Calculated properties

We ran r²SCAN+rVV10 on initially adsorbate-free monoclinic HfO₂(1̄11) after uptake of 10.7 HF per nm² (1.31 nm² cell) (remark: a rebuilt layer, which a real surface needn't reach) and found that its number of broken back bonds in the cell is 10.
We ran B2GP-PLYP-D3(BJ)//ωB97X-D3(BJ) on the gas-phase dissociative ionization e⁻ + TeH(NMe2) → Te(NMe2) + H⁺ + 2 e⁻ (remark: not checked against measurements) and found that its thermochemical threshold energy at 0 K is 15.98 eV.